First-principles data

We ran transition-state theory on r²SCAN+rVV10 on the reaction Si-Si + H2 → Si-H + H-Si of one molecule with one Si-Si bond in amorphous Si52N56H16 (a model of Si-rich SiN:H at 13 at.% H concentration) (at one 2.37 Å bond picked for a low product, with the attacked Si bonded to 3 N and 1 Si, and the leaving Si to 3 N and 1 Si at angles of 98°, 98° and 117° to the bond) (remark: not checked against measurements; the glass is a bond-switching model; the highest of 2 saddles; no tunnelling or back reaction) and found that its lg A at 900 °C (prefactor A in s⁻¹, incl. ZPVE contribution) is 10.4.